Simulation summary

formula	space group	system	method	workfunction [eV]
ZrScSr2O6	P21/c, #14	(010) surface, 11.6 Å film	GAM	6.21